Computed values

[ωB97M-V/SMD//B3LYP-D4] aqueous cleavage of the Si-N bond of Si(OSi(OH)3)(OH)2-NHSiH3 (a cluster model of nitride with silica on it) by H2PO4⁻, 3 further explicit waters, etchant at 1 mol/L, associative path (remark: this method missed its lab check; the change with temperature is unreliable; ωB97M-V's Si-N barriers are far below those from measured etch rates): free energy of activation ΔG_act (80 °C, max. rise from reactants or any prior minimum) = 51.6 kJ/mol, per-bond log10 TST rate (rate in s⁻¹) for 1 M etchant at T = 80 °C = 5.2, free energy of activation ΔG_act (160 °C, max. rise from reactants or any prior minimum) = 71.6 kJ/mol, per-bond log10 TST rate (rate in s⁻¹) for 1 M etchant at T = 160 °C = 4.3
[ωB97M-V/SMD//B3LYP-D4] the aqueous oxidation of the Si-Si bond of Si(SiH3)F2-SiH3 (a cluster model of silicon) by H2O2, 2 further explicit waters, etchant at 1 mol/L, multistep oxidation (remark: this method missed its lab check; the change with temperature is unreliable): free energy of activation ΔG_act (80 °C, max. rise from reactants or any prior minimum) = 80.2 kJ/mol, per-bond log10 TST rate (rate in s⁻¹) for 1 M etchant at T = 80 °C = 1.0
[ωB97M-V/SMD//B3LYP-D4] aqueous-phase H₂O₂ oxidation of the SiH₂(SiH₃)-SiH₃ cluster model of Si at its Si-Si bond, no further explicit waters, etchant at 1 mol/L, one-step oxidation (remark: this method missed its lab check; the change with temperature is unreliable): free energy of activation ΔG_act (80 °C, max. rise from reactants or any prior minimum) = 165.7 kJ/mol, per-bond log10 TST rate (rate in s⁻¹) for 1 M etchant at T = 80 °C = -11.6
[ωB97M-V/SMD//B3LYP-D4] Si–C bond cleavage by aqueous F⁻ in the low-k organosilicate cluster model Si(OH)₃-CH₃, 2 further explicit waters, etchant at 1 mol/L, associative path (remark: this method missed its lab check; the change with temperature is unreliable): free energy of activation ΔG_act (80 °C, max. rise from reactants or any prior minimum) = 154.4 kJ/mol, per-bond log10 TST rate (rate in s⁻¹) for 1 M etchant at T = 80 °C = -10.0
[ωB97M-V/SMD//B3LYP-D4] HF₂⁻ attack on Si(SiH₃)₃–Cl (molecular model of silicon after a halogen etch) in water with rupture of the Si–Cl bond, 3 further explicit waters, etchant at 1 mol/L, associative path (remark: this method missed its lab check; the change with temperature is unreliable): free energy of activation ΔG_act (80 °C, max. rise from reactants or any prior minimum) = 27.5 kJ/mol, per-bond log10 TST rate (rate in s⁻¹) for 1 M etchant at T = 80 °C = 8.8
[ωB97M-V/SMD//B3LYP-D4] wet-etch step in which aqueous HF₂⁻ breaks the Ti-O bond of the TiO₂ cluster model Ti(OH)₃-OTi(OH)₃, 6 further explicit waters, etchant at 1 mol/L, a path on which the metal first binds the new group (remark: this method missed its lab check; the change with temperature is unreliable; a lower path may exist; the metal has fewer neighbors than in many solids, so may react far more easily than its film; the metal may hold too few waters; ωB97M-V's barriers on metals are below measured ones; forms with a further bridge, which can be much lower, were left out): free energy of activation ΔG_act (80 °C, max. rise from reactants or any prior minimum) = 34.2 kJ/mol, per-bond log10 TST rate (rate in s⁻¹) for 1 M etchant at T = 80 °C = 7.8
[ωB97M-V/SMD//B3LYP-D4] aqueous cleavage of the Si-Ge bond of SiH-Ge at a corner of a ten-atom cage cut from silicon and capped with H, as on a (111) face, with Si elsewhere (a cluster model of SiGe) by HF2⁻, 3 further explicit waters, etchant at 1 mol/L, associative path (remark: this method missed its lab check; the change with temperature is unreliable; rough, as its top isn't a saddle; ωB97M-V's barriers for Ge and SiGe are far above those from measured etch rates): free energy of activation ΔG_act (80 °C, max. rise from reactants or any prior minimum) = 97.3 kJ/mol, per-bond log10 TST rate (rate in s⁻¹) for 1 M etchant at T = 80 °C = -1.5
[ωB97M-V/SMD//B3LYP-D4] the aqueous cleavage of the Al-O bond of AlCl2(H2O)-OAl(OH)2(H2O) (a cluster model of Al2O3) by H2O2 (keeping its O-O bond), 3 further explicit waters, etchant at 1 mol/L, a path on which the metal first binds the new group (remark: this method missed its lab check; the change with temperature is unreliable; the metal has fewer neighbors than in many solids, so may react far more easily than its film; the metal may hold too few waters; ωB97M-V's barriers on metals are below measured ones; forms with a further bridge, which can be much lower, were left out): free energy of activation ΔG_act (80 °C, max. rise from reactants or any prior minimum) = 53.1 kJ/mol, per-bond log10 TST rate (rate in s⁻¹) for 1 M etchant at T = 80 °C = 5.0